amorphous 2:1:3 indium-gallium-zinc oxide, In atom (bonded to 6 O; to 5 O without the defect; 3.84 Å from the defect) at interstitial H (charge -1; as H on metal; nearest metals Zn at 1.6 Å, Zn at 1.7 Å, In at 2.9 Å, In at 3.1 Å and Zn at 3.3 Å) | LAK on r2SCAN geometries (remark: such values missed their lab check, which had only other elements; a learned potential made the glass; usually not the lowest form at this charge) | indium-115 quadrupolar coupling C_Q: 163 MHz
hexagonal close-packed elemental ruthenium, In<sub>Ru</sub> | DFT (PBEsol) (remark: this method missed its lab check) | trace of the relaxation volume tensor: 5.6 Å3 | slope of the defect formation energy versus biaxial strain in the (001) plane (tensile positive): -126 meV/% | dE_f/dε (uniaxial stress ∥ [100], tensile ε > 0): -46 meV/%
amorphous-phase InGaZnO<sub>4</sub>, 24 Ga atoms, quenched sample no. 4, free of defects | r2SCAN meta-GGA (remark: not checked against measurements; a learned potential made the glass) | initial-state contribution to the gallium 1s binding-energy shift, averaged over the 17 atoms bonded to 4 O and referenced to the average of all gallium atoms: 0.01 eV | initial-state contribution to the gallium 1s binding-energy shift, averaged over the 5 atoms bonded to 5 O and referenced to the average of all gallium atoms: 0.11 eV
amorphous SiO<sub>2</sub> with a surface OH density of 4.1 nm⁻², O atom (in a molecule with no bond to the surface; bonded to H and P) of intact adsorbed BuPO3H2, areal coverage of 0.69 per square nanometer | r2SCAN ΔSCF on r2SCAN+rVV10 geometries (remark: its lab check passed, but had no case like this; one small patch, and a learned potential made the glass; the surface is metastable, as it has a lower form) | O 1s core ionization energy (relative to the vacuum level of the surface with no adsorbate, calibrated using one experimental peak): 539.52 eV | O 1s binding energy shift relative to the substrate peak: 1.32 eV | initial-state O 1s chemical shift referenced to the substrate signal: 0.64 eV | screening component of the substrate-referenced oxygen 1s binding-energy shift: 0.68 eV
layered hexagonal (held flat) AlN with Be on 16.7% of the cation sites and Hf on 16.7% of the cation sites, stress-free, one quasi-random Al32Be8Hf8N48 cell | r2SCAN+rVV10 | volume/cation: 20.44 Å3 | c/a axial ratio: 1.306
SiCH3* + H* → Si* + CH4* on IrSi(011) (Si termination, cell with b < a < c) | harmonic transition-state theory on optB88-vdW//rev-vdW-DF2 (remark: the same calculation in rev-vdW-DF2 missed its lab check on barriers) | log10 of the forward reaction rate per site in s⁻¹ at unit coverages and 200 °C: -6.4 | log10 of the forward reaction rate per site in s⁻¹ at unit coverages and 300 °C: -3.0 | log10 of the forward reaction rate per site in s⁻¹ at unit coverages and 400 °C: -0.7 | log10 of the site-normalized backward rate constant in s⁻¹ at unit coverages, 300 °C: -2.8
one Cl atom on free-standing monolayer h-BN with a divacancy | rev-vdW-DF2 on r2SCAN+rVV10 geometries (remark: r2SCAN+rVV10 missed the one such barrier measured; bonds of the sheet break open; only between two bound sites, not for getting free; leaving the opening costs more; partly strain, at r2SCAN+rVV10's lattice constant) | through-sheet diffusion barrier measured from the landing position: 0.82 eV
O vacancy near the interface of amorphous Al<sub>2</sub>O<sub>3</sub> on bixbyite In<sub>2</sub>O<sub>3</sub>(001), 7.3 Å into the bixbyite In2O3 from interface 1, total charge 0, reaction: the O vacancy + H2 → 2 H on its cations | HISS (remark: one path at one site in one model; an end point may not be fully relaxed; may include a change elsewhere in the stack; not checked against measurements) | energy of the transition state relative to the final state: 1.70 eV